DFT results

ScTi4Cu (space group P4/mmm)
functional: DFT-PBEsol
mean density of states in a window of roughly ±0.2 eV centred on E_F: 1.001 states/eV per atom
G_H: 44.66 GPa
Hill-averaged Young's modulus: 116.7 GPa
C11: 174.3 GPa
C12: 42.87 GPa
C13: 82.87 GPa

CaZnGa (space group P63/mmc)
functional: PET-OMAD-S (machine-learned potential)
bulk modulus: 47 GPa